Simulation summary

a single Ti adatom at a B step (with a triangular microfacet) of Os(0001) by transition-state theory on PBEsol with r2SCAN+rVV10's prefactor (remark: the same calculation in r2SCAN+rVV10 missed its lab check on barriers) => terrace hopping rate per path at 25 °C 240000 s⁻¹, terrace hopping rate per path at 100 °C 6.6e+06 s⁻¹, terrace hopping rate per path at 250 °C 2.9e+08 s⁻¹, terrace hopping rate per path at 400 °C 2.4e+09 s⁻¹
single In atom adsorbed at the B step edge (triangular microfacet) of Rh(111) by transition-state theory on r2SCAN+rVV10 with PBEsol's prefactor (remark: this method missed its lab check on barriers; the slab's magnetism may be an artefact) => terrace hopping rate per path at 25 °C 4.5e+10 s⁻¹
single Co atom adsorbed at the B step edge (triangular microfacet) of Mg(0001) by transition-state theory on RPBE with r2SCAN+rVV10's prefactor (remark: the same calculation in r2SCAN+rVV10 missed its lab check on barriers; the adatom is metastable, as it's lower once it enters or rearranges the surface; only a scale, as the barrier is under 3 kT) => terrace hopping rate per path at 25 °C 8.9e+11 s⁻¹, terrace hopping rate per path at 100 °C 1.1e+12 s⁻¹, terrace hopping rate per path at 250 °C 1.3e+12 s⁻¹, terrace hopping rate per path at 400 °C 1.5e+12 s⁻¹
a single Al adatom at an A step (with a square microfacet), with Mg in every second site of its edge, of Al(111) by transition-state theory on PBEsol with r2SCAN+rVV10's prefactor (remark: the same calculation in r2SCAN+rVV10 missed its lab check on barriers; the adatom is metastable, as it's lower once it enters or rearranges the surface; the added element's arrangement is assumed; only a scale, as the barrier is under 3 kT) => terrace hopping rate per path at 100 °C 3.2e+11 s⁻¹, terrace hopping rate per path at 250 °C 6.4e+11 s⁻¹, terrace hopping rate per path at 400 °C 9.5e+11 s⁻¹
single In atom adsorbed at the B step edge (triangular microfacet) of Au(111) by transition-state theory on RPBE with r2SCAN+rVV10's prefactor (remark: the same calculation in r2SCAN+rVV10 missed its lab check on barriers; only a scale, as the barrier is under 3 kT) => terrace hopping rate per path at 25 °C 1.6e+11 s⁻¹, terrace hopping rate per path at 100 °C 2.4e+11 s⁻¹, terrace hopping rate per path at 250 °C 3.7e+11 s⁻¹, terrace hopping rate per path at 400 °C 4.8e+11 s⁻¹
single Hf adatom at a close-packed step on the Nb(110) surface by transition-state theory on r2SCAN+rVV10 with PBEsol's prefactor (remark: this method missed its lab check on barriers; the program warned about an electronic state; the slab's magnetism may be an artefact) => terrace hopping rate per path at 25 °C 2e+08 s⁻¹, terrace hopping rate per path at 100 °C 1.1e+09 s⁻¹, terrace hopping rate per path at 250 °C 7.8e+09 s⁻¹, terrace hopping rate per path at 400 °C 2.3e+10 s⁻¹
isolated Sn adatom at the A step of stepped Co(0001) (square microfacet) by transition-state theory on RPBE (remark: the same calculation in r2SCAN+rVV10 missed its lab check on barriers; only a scale, as the barrier is under 3 kT) => terrace hopping rate per path at 25 °C 2e+11 s⁻¹, terrace hopping rate per path at 100 °C 2.5e+11 s⁻¹, terrace hopping rate per path at 250 °C 3.4e+11 s⁻¹, terrace hopping rate per path at 400 °C 3.9e+11 s⁻¹
single Au atom adsorbed at the B step edge (triangular microfacet) of Zn(0001) by transition-state theory on PBEsol with r2SCAN+rVV10's prefactor (remark: the same calculation in r2SCAN+rVV10 missed its lab check on barriers; the adatom is metastable, as it's lower once it enters or rearranges the surface; only a scale, as the barrier is under 3 kT) => terrace hopping rate per path at 25 °C 4.7e+11 s⁻¹, terrace hopping rate per path at 100 °C 5.7e+11 s⁻¹, terrace hopping rate per path at 250 °C 7.2e+11 s⁻¹, terrace hopping rate per path at 400 °C 8.2e+11 s⁻¹
single Mn adatom at a close-packed step on the Ir(100) surface by transition-state theory on r2SCAN+rVV10 (remark: this method missed its lab check on barriers) => terrace hopping rate per path at 25 °C 0.93 s⁻¹, terrace hopping rate per path at 100 °C 310 s⁻¹, terrace hopping rate per path at 250 °C 240000 s⁻¹, terrace hopping rate per path at 400 °C 9.5e+06 s⁻¹
isolated Ni adatom at the A step of stepped Pt(111) (square microfacet) by transition-state theory on r2SCAN+rVV10 with PBEsol's prefactor (remark: this method missed its lab check on barriers; the slab's magnetism may be an artefact) => terrace hopping rate per path at 25 °C 1.4e+08 s⁻¹, terrace hopping rate per path at 100 °C 1e+09 s⁻¹, terrace hopping rate per path at 250 °C 1e+10 s⁻¹, terrace hopping rate per path at 400 °C 3.6e+10 s⁻¹
single Mg atom adsorbed at the B step edge (triangular microfacet) of Ru(0001) by transition-state theory on r2SCAN+rVV10 with PBEsol's prefactor (remark: this method missed its lab check on barriers; the slab's magnetism may be an artefact; only a scale, as the barrier is under 3 kT) => terrace hopping rate per path at 25 °C 1.5e+11 s⁻¹, terrace hopping rate per path at 100 °C 2.6e+11 s⁻¹, terrace hopping rate per path at 250 °C 4.9e+11 s⁻¹, terrace hopping rate per path at 400 °C 6.9e+11 s⁻¹
isolated Pt adatom at the A step of stepped Cu(111) (square microfacet) by transition-state theory on PBEsol with r2SCAN+rVV10's prefactor (remark: the same calculation in r2SCAN+rVV10 missed its lab check on barriers; the adatom is metastable, as it's lower once it enters or rearranges the surface) => terrace hopping rate per path at 25 °C 4.5e+10 s⁻¹
single Fe adatom at a close-packed step on the Ni(100) surface by transition-state theory on r2SCAN+rVV10 with RPBE's prefactor (remark: this method missed its lab check on barriers) => terrace hopping rate per path at 25 °C 2.8 s⁻¹, terrace hopping rate per path at 100 °C 760 s⁻¹, terrace hopping rate per path at 250 °C 450000 s⁻¹, terrace hopping rate per path at 400 °C 1.6e+07 s⁻¹
isolated Pt adatom at the A step of stepped Pd(111) (square microfacet) by transition-state theory on PBEsol (remark: the same calculation in r2SCAN+rVV10 missed its lab check on barriers; the adatom is metastable, as it's lower once it enters or rearranges the surface) => terrace hopping rate per path at 25 °C 4.4e+09 s⁻¹, terrace hopping rate per path at 100 °C 1.5e+10 s⁻¹, terrace hopping rate per path at 250 °C 5.8e+10 s⁻¹